r²SCAN predicts that Si_Ge (3-fold site) in Cr3Ge2 in #187 (1 in every 12 substituted) has an a-axis lattice constant of 4.038 angstrom, a unit-cell edge length c of 4.819 angstrom, an average nearest-neighbor distance at the 3-coordinate dopant site of 2.292 angstrom and a volumetric strain based on volume per atom of -0.494 %.
GGA-PBE predicts that Si13C3 in #6 has an a-axis lattice constant of 6.183 angstrom, a b-axis lattice constant of 3.541 angstrom and a unit-cell edge length c of 11.94 angstrom.
GGA-PBE predicts that HfTi2CN2 in #156 has an a-axis lattice constant of 3.112 angstrom and a unit-cell edge length c of 7.563 angstrom.
GGA-PBEsol predicts that TiV3O8 in Cmmm has an a-axis lattice constant of 6.420 angstrom, a b-axis lattice constant of 6.454 angstrom and a unit-cell edge length c of 5.687 angstrom.
r²SCAN gives Sb_Pt in cooperite (PtS) (1 in every 16 substituted) an a-axis lattice constant of 3.521 angstrom, a unit-cell edge length c of 6.172 angstrom, an average nearest-neighbor distance at the 4-coordinate dopant site of 2.606 angstrom and a volumetric strain based on volume per atom of 2.471 %.
Experiment gives GaAs (cubic, F-43m) a density of 5.32 g/cm³ (298 K). GGA-PBE predicts that B1 GaAs has an a-axis lattice constant of 5.398 angstrom, a density of 6.108 g/cm³, a mean nearest-neighbor separation of 2.699 angstrom and a mean interatomic distance between gallium and its 6 nearest neighbouring atoms of 2.699 angstrom.
r²SCAN gives spinel Al2MgS4 an a-axis lattice constant of 10.17 angstrom.
GGA-PBEsol predicts that Al4CoRh2Ru in #99 has an a-axis lattice constant of 2.945 angstrom, a unit-cell edge length c of 11.71 angstrom, a density of 7.744 g/cm³, a mean nearest-neighbor separation of 2.527 angstrom and a mean interatomic distance between cobalt and its 8 nearest neighbouring atoms of 2.498 angstrom.